Computed values

We ran HSE06 hybrid DFT on the Va_Bi defect in matlockite-type bismuth oxychloride (remark: further charges may be stable) and found that its (+/3+) thermodynamic transition level above the valence band edge is 0.20 eV and its (+/3+) thermodynamic transition level below the conduction band edge is 3.38 eV.
When the Va_Ta defect in monoclinic lanthanum tantalate is calculated with r2SCAN with HSE06 band edges (remark: further charges may be stable), the (0/3+) thermodynamic transition level above the valence band edge is 1.38 eV and the (0/3+) thermodynamic transition level below the conduction band edge is 3.64 eV.
When interstitial H in CuCdGaS3 [Cm] is calculated with HSE06 hybrid DFT, the (−/+) thermodynamic transition level above the valence band edge is 1.08 eV and the (−/+) thermodynamic transition level below the conduction band edge is 0.33 eV.
We ran r2SCAN with HSE06 band edges on the Re_Al defect in α-alumina [#167] and found that its (0/+) thermodynamic transition level above the valence band edge is 4.92 eV, its (0/+) thermodynamic transition level below the conduction band edge is 3.18 eV, its (−/0) thermodynamic transition level above the valence band edge is 6.19 eV, its (−/0) thermodynamic transition level below the conduction band edge is 1.91 eV, its (2−/−) thermodynamic transition level above the valence band edge is 7.21 eV and its (2−/−) thermodynamic transition level below the conduction band edge is 0.89 eV.
When Te vacancy in AgBi3Te5 [C2/m] (site 4i at 0.34 0 0.76) is calculated with HSE06 hybrid DFT (remark: further charges may be stable), the (0/2+) thermodynamic transition level above the valence band edge is 0.17 eV and the (0/2+) thermodynamic transition level below the conduction band edge is 0.43 eV.
When the Se_Sb defect in Sb2Se3 (antimony selenide) [#12] (site multiplicity 4, Wyckoff letter i, coordinates 0.11, 0, 0.45) is calculated with DD-RSH-CAM, the (−/+) thermodynamic transition level above the valence band edge is 0.22 eV and the (−/+) thermodynamic transition level below the conduction band edge is 0.51 eV.
When Ti vacancy in Ruddlesden–Popper Sr3Ti2O7 [I4/mmm] is calculated with r2SCAN with HSE06 band edges, the (4−/0) thermodynamic transition level above the valence band edge is 1.25 eV and the (4−/0) thermodynamic transition level below the conduction band edge is 2.19 eV.
We ran r2SCAN with HSE06 band edges on the Mn_Hf defect in HfO2 (hafnium oxide) [#29] (remark: further charges may be stable) and found that its (0/+) thermodynamic transition level above the valence band edge is 0.81 eV, its (0/+) thermodynamic transition level below the conduction band edge is 5.28 eV, its (−/0) thermodynamic transition level above the valence band edge is 2.29 eV, its (−/0) thermodynamic transition level below the conduction band edge is 3.79 eV, its (2−/−) thermodynamic transition level above the valence band edge is 3.12 eV and its (2−/−) thermodynamic transition level below the conduction band edge is 2.96 eV.
We ran r2SCAN with HSE06 band edges on the Nb_i defect in fergusonite lanthanum niobate and found that its (+/2+) thermodynamic transition level above the valence band edge is 3.59 eV, its (+/2+) thermodynamic transition level below the conduction band edge is 1.78 eV, its (0/+) thermodynamic transition level above the valence band edge is 4.30 eV, its (0/+) thermodynamic transition level below the conduction band edge is 1.07 eV, its (−/0) thermodynamic transition level above the valence band edge is 4.56 eV and its (−/0) thermodynamic transition level below the conduction band edge is 0.81 eV.
When a vanadium-for-Th substitution in K3NaTh2O6 [#15] (4e (0, 0.25, 0.25)) is calculated with r2SCAN with HSE06 band edges, the (0/+) thermodynamic transition level above the valence band edge is 2.67 eV, the (0/+) thermodynamic transition level below the conduction band edge is 2.59 eV, the (−/0) thermodynamic transition level above the valence band edge is 3.58 eV, the (−/0) thermodynamic transition level below the conduction band edge is 1.68 eV, the (2−/−) thermodynamic transition level above the valence band edge is 4.50 eV and the (2−/−) thermodynamic transition level below the conduction band edge is 0.77 eV.
When the Ni_Hf defect in tetragonal strontium hafnate is calculated with r2SCAN with HSE06 band edges (remark: further charges may be stable; The perfect crystal gains by a distortion that a defect or a carrier set off in another calculation, so it is probably unstable at 0 K, and these numbers are for the undistorted form), the (2+/3+) thermodynamic transition level above the valence band edge is 0.68 eV, the (0/2+) thermodynamic transition level above the valence band edge is 0.86 eV, the (0/2+) thermodynamic transition level below the conduction band edge is 4.87 eV, the (−/0) thermodynamic transition level above the valence band edge is 2.02 eV and the (−/0) thermodynamic transition level below the conduction band edge is 3.70 eV.
When the Se_B defect in Cu2InBSe4 [#82] is calculated with HSE06 hybrid DFT, the (0/+) thermodynamic transition level above the valence band edge is 0.39 eV, the (0/+) thermodynamic transition level below the conduction band edge is 1.32 eV, the (3−/2−) thermodynamic transition level above the valence band edge is 1.30 eV and the (3−/2−) thermodynamic transition level below the conduction band edge is 0.42 eV.